First-principles data

We ran DFT (PBEsol) on Ag substituting for Re in Re2C [P63/mmc] (25% Ag) and found that its density of states within about 0.4 eV of the Fermi level is 0.515 states/eV per atom.
When C15 NbCr2 [Fd-3m] is calculated with RPBE (remark: doubtful), the density of states within about 0.4 eV of the Fermi level is 0.996 states/eV per atom.
When a neutral missing tantalum atom (site 1 of 2) in C4 Nb1 Ta3 [R3̄m] (32-atom supercell) is calculated with r2SCAN meta-GGA, the density of states within about 0.4 eV of the Fermi level is 0.304 states/eV per atom.
When zinc incorporated on the silver sublattice in Ag1 Au1 Sb1 [P4/nmm] (1 of 8 replaced) is calculated with DFT (PBEsol), the density of states within about 0.4 eV of the Fermi level is 0.299 states/eV per atom.
We ran r2SCAN+SOC on antimony incorporated on the silicon sublattice (site 1 of 4) in Si4 Ta1 Ti1 [C2] (1 of 20 replaced) and found that its density of states within about 0.4 eV of the Fermi level is 0.423 states/eV per atom.
When Hf2CSn MAX phase [P63/mmc] is calculated with r2SCAN meta-GGA (remark: doubtful), the density of states within about 0.4 eV of the Fermi level is 0.299 states/eV per atom.
We ran DFT (PBE) on C1 N1 Nb1 Ti1 [R3m] and found that its density of states within about 0.4 eV of the Fermi level is 0.350 states/eV per atom.
When platinum incorporated on the cobalt sublattice in CsCl-type SiCo (1 of 16 replaced) is calculated with DFT (PBE) (remark: doubtful), the density of states within about 0.4 eV of the Fermi level is 0.667 states/eV per atom, the spin polarisation near the Fermi level is -41.05 % and the net spin moment of the cell is 9.027 μB.
We ran r2SCAN meta-GGA on a neutral missing tin atom (site 2 of 2) in C5 Ge1 Si4 Sn2 [P3m1] (36-atom supercell) and found that its density of states within about 0.4 eV of the Fermi level is 0.158 states/eV per atom.
When Al6 Au1 Cu1 La2 [P4mm] is calculated with vdW-DF-cx, the density of states within about 0.4 eV of the Fermi level is 0.292 states/eV per atom.
When C3 Nb1 Si2 [R3] is calculated with r2SCAN meta-GGA, the density of states within about 0.4 eV of the Fermi level is 0.229 states/eV per atom.
When As3 Bi4 Ga4 In4 Sb1 [R3m] is calculated with optB88-vdW, the density of states within about 0.4 eV of the Fermi level is 0.138 states/eV per atom.
We ran DFT (PBEsol) on scandium incorporated on the zirconium sublattice in Ag2 Ba1 Sb4 Zr1 [P4mm] (1 of 4 replaced) (remark: doubtful) and found that its density of states within about 0.4 eV of the Fermi level is 0.391 states/eV per atom.
When Ba substituting for La in LaVGe3 [P63/mmc] (1 in 6) is calculated with WC, the density of states within about 0.4 eV of the Fermi level is 0.467 states/eV per atom.
We ran DFT-LDA on tantalum incorporated on the niobium sublattice in B1 Ir6 Nb1 Sc1 [F4̄3m] (1 of 4 replaced) and found that its density of states within about 0.4 eV of the Fermi level is 0.416 states/eV per atom.
When gold incorporated on the magnesium sublattice in Cu1 Mg1 [Pm3̄m] (1 of 16 replaced) is calculated with r2SCAN meta-GGA, the density of states within about 0.4 eV of the Fermi level is 0.273 states/eV per atom.
We ran DFT (PBEsol) on Mo1 S8 Ta2 W1 [Pmm2] and found that its density of states within about 0.4 eV of the Fermi level is 0.405 states/eV per atom.
We ran r2SCAN meta-GGA on Ge3 Si5 Ta2 W2 [Pm] and found that its density of states within about 0.4 eV of the Fermi level is 0.240 states/eV per atom.
We ran DFT (PBE) on a neutral carbon interstitial in palladium [Fm3̄m] (27-atom supercell) (remark: doubtful) and found that its density of states within about 0.4 eV of the Fermi level is 1.369 states/eV per atom.
We ran r2SCAN meta-GGA on niobium [Im3̄m] and found that its density of states within about 0.4 eV of the Fermi level is 1.338 states/eV per atom.
When F substituting for B (site 2 of 2) in ThCr2B6 [Immm] (16.7% F) is calculated with rVV10, the density of states within about 0.4 eV of the Fermi level is 0.485 states/eV per atom, the spin polarisation near the Fermi level is 5.96 %, the net spin moment of the cell is 1.484 μB and the largest spin moment on one atom is 0.731 μB.
We ran DFT (PBE) on manganese incorporated on the vanadium sublattice in Si3 Ti3 V2 [P6₃/mcm] (1 of 8 replaced) and found that its density of states within about 0.4 eV of the Fermi level is 0.679 states/eV per atom.
We ran DFT-LDA on neutral silicon on the titanium site in titanium monosilicide [Cmmm] (32-atom supercell) and found that its density of states within about 0.4 eV of the Fermi level is 0.627 states/eV per atom.
When TaPbS2 [P63/mmc] is calculated with r2SCAN meta-GGA (remark: doubtful), the density of states within about 0.4 eV of the Fermi level is 0.336 states/eV per atom.